Calculated properties

protonolysis channel of the gas-phase ReCl5 + (CH3)3CNH2 reaction leading to Re((CH3)3CNH)Cl4 + HCl
functional: r²SCAN-D4//ωB97X-D3(BJ) (ωB97X-V for some structures)
remark: the same calculation in ωB97M-V missed its lab check on activation energies; strong spin-orbit coupling is left out
H(TS) − H(separated reactants) at 298 K on the triplet (S = 1) surface: -11.4 kJ mol⁻¹

the gas-phase protolysis WH(O)F3 + H2 → WH2(O)F2 + HF
functional: CCSD(T)//ωB97X-D3(BJ) (ωB97X-V for some structures)
remark: the same calculation in ωB97M-V missed its lab check on activation energies; its basis overbinds saddles with such heavy atoms, so the barrier is probably too low
ΔH‡ (298 K, singlet path, vs. separated reactants): 150.6 kJ mol⁻¹